Simulation summary

- zincblende zinc monosulfide, copper substitutional on zinc, charge -1, atom: S with 3 Zn at 2.30 Å and 1 Cu at 2.31 Å, 2.3 Å from the defect: r²SCAN ground-state partial charge on sulfur from Bader analysis -0.92 e, Bader charge difference Δq of S (defective minus pristine crystal) 0.02 e
- initially bare Ru(10-10), after adsorbing 6.5 I per nm², removal of one surface atom as RuI3(g), 0.92 nm² cell: r²SCAN+rVV10 (remark: not checked against measurements; an upper bound; its electronic state is in doubt; r2SCAN+rVV10's magnetism here may be an artefact) E_removal (easiest site found, any ligands from the surface) 9.36 eV
- gaseous Co(O)H, name: hydridooxocobalt: binary-encounter-Bethe (BEB) theory on Hartree-Fock orbitals with an ωB97M-V threshold (remark: not checked against measurements) total electron-impact ionization cross section at 12 eV 0.118 Å²
- amorphous In-Ga-Zn oxide (In:Ga:Zn = 4:1:1), Ga atom (neighbours O at 1.84, 1.85 and 1.87 Å; H at 1.59 Å; nearest metal Ga at 3.27 Å; 1.59 Å from the defect) at an O vacancy holding one H (charge +1; as H on metal; the missing O was bonded to 2 In and 1 Ga; nearest metals Ga at 1.7 Å, In at 2.4 Å, In at 2.6 Å, In at 3.3 Å and In at 3.6 Å): LAK on r²SCAN geometries (remark: such values missed their lab check; a learned potential made the glass; the sign means little, as η is near 1) ⁷¹Ga quadrupole coupling C_Q (eQV_zz/h) 8.9 MHz, EFG asymmetry parameter η 0.96
- hydroxylated hexagonal La2O3(0001) with a surface OH concentration of 10.0 × 10¹⁴ cm⁻², reaction O-AlMe(OiPr)* + H2O → O-Al(OH)(OiPr)* + CH4 (co-reactant's ligand exchange; following O-H* + AlMe2(OiPr) → O-AlMe(OiPr)* + CH4; the grafted Al is bonded to one O and one OH of the surface), cell cross-section 1.20 nm² parallel to the surface: RPBE//r²SCAN+rVV10 (remark: not checked against measurements) adsorption energy before reaction (negative if bound) -0.12 eV, reaction energy from separated reactants to separated products -1.60 eV, reaction energy excluding product desorption (separated reactants to adsorbed products) -1.50 eV, energy cost of desorbing the gaseous product from the surface -0.10 eV
- wurtzite gallium mononitride, sulfur substitutional on nitrogen adjacent to a calcium substitutional on gallium, ground-state configuration in each charge state: HSE (remark: not checked against measurements) Ω_rel for q = +1 with E_F at the valence-band maximum 22.8 Å³, relaxation volume in charge state +1 with the Fermi level at the conduction band minimum 28.9 Å³, gradient of formation energy against tensile biaxial strain, (001) plane, charge +1, p-type limit (E_F at VBM) -539 meV/%, lowest slope of formation energy vs. tensile strain among defect orientations, uniaxial stress along [100], charge +1, Fermi level at the valence band maximum -185 meV/%, strain coefficient of the formation energy (tension positive) for uniaxial loading along [100] with free lateral relaxation, most positive over orientations, charge +1, Fermi level at E_V -180 meV/%
- a shorted capacitor of wurtzite Al0.86Sc0.14N (0001) between Co(0001) electrodes, 8 cation planes thick, ordered alloy with zigzag chains of the rarer cation, hcp Co strained to fit the film, abrupt single-domain model: PBEsol on r²SCAN+rVV10 geometries (remark: the same calculation in HSE06 missed its lab check; an electrode reconstructed) n-type Schottky barrier with polarisation pointing away from the interface 1.58 eV, Φ_n (P pointing toward the interface) 1.79 eV, hole injection barrier at the electrode from which the polarization points away 1.81 eV, E_F − E_V at the interface that the polarisation points towards 1.60 eV
- Al-P bond oxidation in an aqueous medium with Br2 as the oxidizing agent (AlP represented by an AlCl2(H2O)-PH2 cluster), extra explicit H2O: 3, etchant: 1 mol/L, reaction type: multistep oxidation: r²SCAN-D4/SMD//B3LYP-D4 (remark: this method missed its lab check; no saddle was found, so a constrained structure stands in for it; includes the metal's uptake of water; the metal may hold too few waters) Gibbs energy of the first transition state relative to the separated reactants, P-Br forms and Br-Br breaks, 25 °C -3.8 kJ mol⁻¹
- gaseous HfCl3(hmds), name: (bis(trimethylsilyl)amido)trichlorohafnium: G0W0@ωB97X-D3(BJ)//ωB97X-D3(BJ) (remark: not checked against measurements) binding energy of occupied level 7 counted down from the HOMO, degenerate levels counted once 12.0 eV, binding energy of occupied level 8 counted down from the HOMO, degenerate levels counted once 12.4 eV, binding energy of occupied level 9 counted down from the HOMO, degenerate levels counted once 12.4 eV, binding energy of occupied level 10 counted down from the HOMO, degenerate levels counted once 12.6 eV, binding energy of occupied level 11 counted down from the HOMO, degenerate levels counted once 12.8 eV, binding energy of occupied level 12 counted down from the HOMO, degenerate levels counted once 13.5 eV
- interstitial H near the interface of amorphous Al2O3 on bixbyite In2O3(001), 2.6 Å into the bixbyite In2O3 from interface 2, bonded to 1 O at charge +1, bonded to 1 In at charge -1: HSE (remark: one site in one model) spin-only total magnetic moment of the supercell, charge state 0 1 μ_B, IAO charge of the H atom, charge state 0 0.06 e, max. Hirshfeld spin per atom (H, q = 0) 0.43 μ_B
- surface reaction Si3H8(ads) → SiH3SiHSiH3(ads) + H(ads) on Co/Si-terminated CoSi(100) initially covered with 8.5 Cl adatoms per nm², 1.17 nm² of surface per periodic cell: r²SCAN+rVV10//rev-vdW-DF2 (remark: the same calculation in rev-vdW-DF2 missed its lab check on clean surfaces' barriers; the surface itself rearranges; it may split as it lands; the layer rearranges into a higher form than its reference, and a lower one may exist; the barrier may be too low, as DFT didn't follow the whole path; the slab's lower magnetic state isn't used) E_TS − E_IS, with the adsorbed reactant as initial state 1.28 eV
- one Mn_Ti substitutional defect at 0.2 Å depth under the TiN(100) surface: rev-vdW-DF2 largest host-lattice atomic displacement u_max 0.06 Å
- wurtzite GaN with 16.7% Zn and 16.7% Ti on the cation sublattice, (0001) film, biaxial strain ε = 0%, one Ga32Zn8Ti8N48 quasirandom cell, lowest-lying unconstrained +P to −P path found, 48 f.u.: DFT-LDA (remark: not checked against measurements) activation barrier for ferroelectric switching 98.3 meV per formula unit
- the reaction N2H4* → 2 NH2* on Ir(111) precovered with 2.9 CH2CHCH2 per nm², 1.03 nm² cell: harmonic transition-state theory on r²SCAN+rVV10//rev-vdW-DF2 (remark: the same calculation in rev-vdW-DF2 missed its lab check on clean surfaces' barriers; the layer rearranges into a higher form than its reference, and a lower one may exist) log10 of the forward rate constant in s⁻¹ at 200 °C 10.0, log10 of the forward rate constant in s⁻¹ at 300 °C 10.4, log10 of the forward rate constant in s⁻¹ at 400 °C 10.6, log10(k_rev/s⁻¹) at 300 °C, per site at unit coverages -1.9
- LuCu2 (Imma): TASK (remark: not checked against measurements) ρλ along the a axis at constant λ 7.90 ×10⁻¹⁶ Ω m², b-axis ρ₀λ figure of merit in the constant-mean-free-path approximation 13.9 ×10⁻¹⁶ Ω m², ρλ along the c axis at constant λ 14.3 ×10⁻¹⁶ Ω m², (ρ₀λ)_avg, average over transport directions, constant mean free path 11.2 ×10⁻¹⁶ Ω m²
- elemental silicon-I, native silicon interstitial, spin-polarized, total moment 0 μB at charge state 0 and 1 μB at charge state -1: r²SCAN (remark: one charge would lose its carrier to a band; such values missed their lab check) reorganization energy in charge state 0, from the optimized geometry of charge state -1 0.05 eV, Huang-Rhys parameter for charge state 0, from the relaxed geometry of charge state -1 2.7, accepting-mode phonon energy ħΩ for charge state 0, along the 0/-1 configuration coordinate 20 meV, reorganization energy in charge state -1, from the optimized geometry of charge state 0 0.05 eV, Huang-Rhys parameter for charge state -1, from the relaxed geometry of charge state 0 2.5, accepting-mode phonon energy ħΩ for charge state -1, along the 0/-1 configuration coordinate 20 meV
- non-crystalline In-Zn oxide of metal composition In:Zn = 2:1, O atom (bonded to 2 In and 2 Zn; 3.39 Å from the defect) at two interstitial H from a split H2 (charge 0; as one H on metal and a hydroxyl; the metals nearest to either H are Zn at 1.6 Å, Zn at 2.4 Å, In at 2.5 Å, Zn at 2.6 Å and In at 2.7 Å): r²SCAN (remark: such values missed their lab check; a learned potential made the glass) oxygen-17 quadrupolar coupling C_Q -1.81 MHz, EFG asymmetry parameter η 0.47
- AlN(10-10) surface with each top-layer Al capped by one NH2 and each top-layer N by one H, band of the C-C stretch of CH3 bonded to C (mixed with the rock of CH3 bonded to C; the higher in wavenumber of 2 such; 2 modes per cell) at the reacting site after the step N-H* + Hf(NEtMe)4 → N-Hf(NEtMe)3* + HNEtMe, cell covering 0.9 square nanometres: r²SCAN+rVV10 (remark: not checked against measurements; noisy force constants; the product may have lower forms) IR intensity per cell from the dynamic dipole normal to the surface 1.5 km/mol
- clean Al(111) surface, surface Al atom (bonded to 6 Al, and to N of the adsorbate; 0.6 Å above the adsorbate-free surface's top heavy atom; one of 2 alike) beside intact adsorbed Ti(NMe2)4, adsorbed at an areal density of 0.91/nm²: r²SCAN on r²SCAN+rVV10 geometries (remark: partly dissociated, with a bond stretched by over 18%) Bader effective charge of aluminum in the ground state 0.81 e, atoms-in-molecules (AIM) charge on Al with the core vacancy present and its charge counted -0.36 e
- iridium(IV) oxide (P4_2/mnm), rutile-type, pulled along [110] with all other stress components at zero: RPBE (remark: past the first instability in r2SCAN) σ_true (tension, ε = 15%) 27.4 GPa
- adlayer of EtCp on Al-terminated NiAl(100), 1.0 nm² of surface per periodic cell: rev-vdW-DF2 (remark: at best metastable in rev-vdW-DF2; a forced packing, past saturation) work function Φ at 5.0 nm⁻² 3.41 eV, adsorbate Bader charge, averaged over the adlayer, at 5.0 adsorbates/nm² -1.04 e
- monoclinic hafnium(IV) oxide, tungsten substitutional on hafnium adjacent to a strontium substitutional on hafnium, charge -2, spin 1, about C1 symmetry, nucleus: O with 1 W at 1.97 Å, 1 Hf at 2.00 Å and 1 Sr at 2.43 Å, 1.97 Å from the atom with the most spin: PBEsol on HSE06 geometries isotropic hyperfine interaction with the oxygen-17 nucleus 2.05 MHz, A_dip(¹⁷O) (A∥ = A_iso + 2A_dip) -2.64 MHz, ¹⁷O quadrupole coupling constant -2.60 MHz, spin-up minus spin-down electron count in the atom's Voronoi cell 0.076 electrons
- ruthenium replacing aluminum at a Σ5 (210)[001] symmetrical tilt boundary in CsCl-structured RuAl, with 0.84 solute atoms per square nanometre: r²SCAN + Landauer transport (remark: this method missed its lab check on pure metals' clean boundaries; what a magnetic solute adds depends strongly on the functional; the functionals differ on the solute's moment; may not be converged) solute contribution to the specific grain boundary resistance 0.14 fΩ m², RA product 1.94 fΩ m², mean reflection coefficient for electrons 72.2 %, Landauer conductance per unit cross-sectional area 0.3714 ×10¹⁵ S/m²
- β-ZrF4(100), ligand transfer F* + In(CH3)3 → CH3* + InF(CH3)2, which hands CH3 to a top Zr atom (originally bonded to 6 F), 1.54 nm² cell: RPBE//r²SCAN+rVV10 (remark: not checked against measurements) energy of the most strongly bound state found relative to the separated reactants -0.04 eV, reaction energy from the most strongly bound state found to the separated products 1.21 eV
- gaseous TaFCl, name: chlorofluorotantalum: G0W0@ωB97X-D3(BJ)//ωB97X-D3(BJ) (remark: not checked against measurements; a ground state's spin is unsure) binding energy of occupied level 1 counted down from the HOMO, degenerate levels counted once 8.2 eV, binding energy of occupied level 2 counted down from the HOMO, degenerate levels counted once 9.0 eV, binding energy of occupied level 3 counted down from the HOMO, degenerate levels counted once 12.3 eV, binding energy of occupied level 4 counted down from the HOMO, degenerate levels counted once 13.1 eV, binding energy of occupied level 5 counted down from the HOMO, degenerate levels counted once 15.3 eV, binding energy of occupied level 6 counted down from the HOMO, degenerate levels counted once 16.3 eV
- amorphous SnO2, reaction Sn-O + H2O → Sn-OH + H-O of one molecule with one Sn-O bond, at one 1.97 Å bond picked for a low product, with the attacked Sn bonded to 5 O, and the leaving O to 2 Sn at an angle of 142° to the bond: r²SCAN on r²SCAN+rVV10 geometries (remark: the same calculation in r2SCAN+rVV10 missed its lab check on reaction energies; a learned potential made the glass; other bonds change too; the search is unsure in glasses with a metal; the attacked bond doesn't fully break) energy of reaction from the separated gas molecule and glass, negative when energetically favored -1.38 eV
- PbSnSSe monolayer of the SnS structure type whose top side carries Sn and S and whose bottom side carries Pb and Se, undistorted form, cell fixed to the polar phase: r²SCAN+rVV10 (remark: not checked against measurements) E_tot w.r.t. the polar form 105.54 meV per 4-atom cell
- hydroxylated α-cristobalite SiO2(101) (single silanols, 4.9 OH/nm²), band of the O-H stretch of weakly hydrogen-bonded OH bonded to Si (the higher in wavenumber of 2 such; one mode per cell) at the reacting site after the step O-H* + MoCl5 → O-MoCl4* + HCl, cell covering 1.6 square nanometres: r²SCAN+rVV10 (remark: the product may have lower forms) average length of the bonds undergoing the stretching vibration 0.966 Å, longitudinal Cartesian force constant between the bonded atoms 48.2 eV/Å², HB length (H...O) 2.38 Å
- Zn2SnO4 (P4122) with Sb on 6.25% of the Zn sites (1.5×10²¹ cm⁻³), periodic array of neutral dopants, site beside 4 O, at the undoped r2SCAN lattice, site symmetry 2, no spin-orbit coupling: TASK on r²SCAN geometries (remark: not checked against measurements) shift caused by doping in the lowest of the levels split from the top of the valence band -0.170 eV, spectral weight carried by the lowest component of the split valence band maximum 21 %, change in energy with doping of the next-to-lowest level arising from valence band edge splitting -0.076 eV, spectral weight of the second-lowest VBM-derived level 11 %, shift on doping of the third-lowest level of the split valence band edge -0.004 eV, spectral weight of the third-lowest level into which the valence band edge splits 59 %
- B4 zinc monoxide, zinc vacancy adjacent to a silver substitutional on zinc, charge +1, spin 1, about C1 symmetry, nucleus: Zn with 4 O at 1.94 to 2.02 Å, 3.97 Å from the atom with the most spin: HSE (remark: the ground state is unsure; the isotropic part lacks core polarization) zinc-67 hyperfine interaction along the principal axis of weakest coupling -9.21 MHz, ⁶⁷Zn principal hyperfine coupling constant (intermediate in magnitude) -9.78 MHz, largest-magnitude principal value of the ⁶⁷Zn hyperfine tensor -12.5 MHz
- amorphous Si3N4 with surface NH2 (4.3 nm⁻²) and NH (4.3 nm⁻²), band of the Hf-N stretch of N bonded to two C and Hf (mixed with the torsion of CH3 bonded to N; one mode per cell) at the reacting site after the step N-H* + Hf(NMe2)4 → N-Hf(NMe2)3* + HNMe2, cell covering 1.2 square nanometres: rev-vdW-DF2 (remark: not checked against measurements; one small patch, and a learned potential made the glass; the product may have lower forms; less sure, as it couples to atoms that were held) IR intensity per cell from the dynamic dipole normal to the surface 5.1 km/mol
- a-Al2O3 on a-In3GaZn2O8, Zn atom (bonded to 3 O at 1.84 to 2.02 Å; 2.2 Å from the defect's centre; 7.0 Å into the amorphous In3GaZn2O8 from the other interface) at an O vacancy (charge +2; 6.8 Å into the amorphous In3GaZn2O8 from the interface) in a stack: HSE06 ΔSCF (remark: atoms' shifts narrowly missed their lab check; one small model of the interface; includes a wider rearrangement of the stack; an unsure alignment) Zn 2p core-level shift relative to the same atom in the defect-free structure 1.23 eV